Simulation summary

| Crystal | Space group | Case | Method | Remark | Result |
|---|---|---|---|---|---|
| Zn₂BeO₃ | Imm2 | - | PBEsol | - | wavenumber of the lowest-lying optical phonon at the Brillouin zone centre (negative if imaginary) 116.2 cm^-1 |
| In3BAs3Sb | Pm | - | PET-MAD-S 1.6 (machine-learned potential) | - | wavenumber of the lowest-lying optical phonon at the Brillouin zone centre (negative if imaginary) 33.85 cm^-1 |
| ScNi4Cu | F-43m | at 4 GPa | MACE-MPA-0 (machine-learned potential) | - | wavenumber of the lowest-lying optical phonon at the Brillouin zone centre (negative if imaginary) 106.0 cm^-1 |
| MgPb₃Se₄ | P4/mmm | - | GFN1-xTB (tight binding) | - | wavenumber of the lowest-lying optical phonon at the Brillouin zone centre (negative if imaginary) 30.11 cm^-1 |
| Au3VSe4 | P-43m | +1.5% biaxial strain in the (110) plane | HSE06 | - | wavenumber of the lowest-lying optical phonon at the Brillouin zone centre (negative if imaginary) 28.97 cm^-1 |
| BiY₂O₂ | I4/mmm | - | SevenNet-0 (machine-learned potential) | - | wavenumber of the lowest-lying optical phonon at the Brillouin zone centre (negative if imaginary) 43.25 cm^-1 |
| ZnAgMg | I4mm | - | PET-OMAD-S (machine-learned potential) | - | wavenumber of the lowest-lying optical phonon at the Brillouin zone centre (negative if imaginary) 133.3 cm^-1 |
| GaIrMn | I4mm | - | PBEsol | not the ground state | wavenumber of the lowest-lying optical phonon at the Brillouin zone centre (negative if imaginary) 126.9 cm^-1 |
| NbHfC₂ | R3m | - | PBEsol | - | wavenumber of the lowest-lying optical phonon at the Brillouin zone centre (negative if imaginary) 143.8 cm^-1 |
| FeMnLaGe₂ | I-4m2 | - | PET-OMat-S (machine-learned potential) | - | wavenumber of the lowest-lying optical phonon at the Brillouin zone centre (negative if imaginary) 100.0 cm^-1 |
| V4Co4SiGe3 | P-43m | at 8 GPa | SevenNet-0 (machine-learned potential) | - | wavenumber of the lowest-lying optical phonon at the Brillouin zone centre (negative if imaginary) 106.5 cm^-1 |
| NiPdO₂ | R-3m | under biaxial strain of +1% in the (0001) plane | MACE-MPA-0 (machine-learned potential) | - | wavenumber of the lowest-lying optical phonon at the Brillouin zone centre (negative if imaginary) 111.4 cm^-1 |
| Ru₃GeSi₂ | P4/mmm | - | PBEsol | - | wavenumber of the lowest-lying optical phonon at the Brillouin zone centre (negative if imaginary) 92.64 cm^-1; ρph(300 K) in the ab plane 4.766 μΩ-cm; phonon contribution to the c-axis resistivity at 300 K 5.313 μΩ-cm; electron-phonon coupling parameter 0.169; electronic mean free path ℓ at 300 K 34.96 nm |
| Ga₂In₂N₃As | Pmm2 | under biaxial strain of +1.2% in the (010) plane | PET-OMAD-S (machine-learned potential) | - | wavenumber of the lowest-lying optical phonon at the Brillouin zone centre (negative if imaginary) 53.12 cm^-1 |
| Pt₂W | Immm | -2.25% uniaxial deformation along [100] | BLYP | - | wavenumber of the lowest-lying optical phonon at the Brillouin zone centre (negative if imaginary) 92.51 cm^-1 |
| Sb₄AlNAs₄ | I-4 | -1% uniaxial deformation along [110] | PET-OMAD-S (machine-learned potential) | doubtful: the cells may differ in a second way, such as a distortion that only some of them made, so their differences needn't come from the stated change | wavenumber of the lowest-lying optical phonon at the Brillouin zone centre (negative if imaginary) 51.97 cm^-1 |